First-principles data

Crystal	Space group	Method	Calculated bandgap energy [eV]
Br1 H4 I1 Li1 Na1 O2	Pm	PBEsol	3.79